Relaxed structures from a DFT study of gaseous MoF5(NiPr2); name: (diisopropylamido)pentafluoromolybdenum

They can include metastable forms and fragments. An ion may have rearranged or come apart. Learned potentials proposed many of the starting structures.

The neutral form of MoF5(NiPr2) (6 C, 5 F, 14 H, 1 Mo and 1 N atoms, singlet), relaxed in ωB97X-D3(BJ):
27
pbc="F F F"
Mo -0.484 1.833 -1.182
F -0.644 3.351 -2.258
F -0.139 2.984 0.226
F 1.312 1.879 -1.592
F -2.265 1.901 -0.706
F -0.997 0.852 -2.667
C 1.597 0.96 1.453
C 1.066 -0.155 0.555
C 2.14 -0.697 -0.393
N -0.154 0.263 -0.181
C -1.284 -0.715 -0.129
C -1.896 -0.704 1.272
C -0.873 -2.103 -0.616
H 2.4 0.549 2.085
H 2.012 1.792 0.869
H 0.807 1.357 2.107
H 0.747 -0.98 1.209
H 2.954 -1.129 0.21
H 1.747 -1.485 -1.049
H 2.561 0.1 -1.018
H -2.048 -0.351 -0.825
H -2.792 -1.343 1.282
H -1.198 -1.09 2.031
H -2.197 0.316 1.552
H -1.77 -2.739 -0.647
H -0.143 -2.589 0.048
H -0.459 -2.054 -1.634

The cation of MoF5(NiPr2) (6 C, 5 F, 14 H, 1 Mo and 1 N atoms, charge +1, doublet), relaxed in ωB97X-D3(BJ):
27
pbc="F F F"
Mo -0.468 2.055 -1.229
F -0.764 3.516 -2.22
F -0.235 2.872 0.358
F 1.315 2.077 -1.475
F -2.204 1.839 -0.785
F -0.68 0.913 -2.613
C 1.599 0.919 1.442
C 1.058 -0.186 0.533
C 2.113 -0.678 -0.481
N -0.162 0.204 -0.18
C -1.274 -0.756 -0.157
C -1.928 -0.651 1.238
C -0.87 -2.188 -0.516
H 2.415 0.485 2.039
H 2.017 1.767 0.881
H 0.831 1.286 2.137
H 0.778 -1.043 1.161
H 2.944 -1.109 0.098
H 1.718 -1.459 -1.142
H 2.513 0.143 -1.089
H -2.006 -0.417 -0.9
H -2.838 -1.268 1.23
H -1.26 -1.031 2.025
H -2.216 0.382 1.478
H -1.787 -2.794 -0.523
H -0.181 -2.64 0.211
H -0.428 -2.24 -1.521

The anion of MoF5(NiPr2) (6 C, 5 F, 14 H, 1 Mo and 1 N atoms, charge -1, doublet), relaxed in ωB97X-D3(BJ):
27
pbc="F F F"
Mo -0.443 1.878 -1.177
F -0.714 3.438 -2.307
F -0.177 3.044 0.282
F 1.412 1.968 -1.614
F -2.297 1.9 -0.717
F -0.805 0.85 -2.728
C 1.605 0.953 1.438
C 1.049 -0.169 0.559
C 2.126 -0.709 -0.392
N -0.166 0.247 -0.159
C -1.276 -0.717 -0.106
C -1.905 -0.747 1.292
C -0.901 -2.114 -0.611
H 2.44 0.568 2.049
H 1.974 1.788 0.827
H 0.825 1.348 2.106
H 0.765 -0.993 1.238
H 3 -1.06 0.185
H 1.749 -1.551 -0.99
H 2.449 0.083 -1.081
H -2.043 -0.333 -0.79
H -2.793 -1.402 1.304
H -1.2 -1.124 2.053
H -2.216 0.269 1.575
H -1.802 -2.75 -0.644
H -0.164 -2.615 0.038
H -0.49 -2.05 -1.63
